- CsAgPo (P4/nmm), +1% biaxial strain in the (001) plane: HSE06 (remark: without LO-TO splitting) highest zone-center phonon frequency 84 cm⁻¹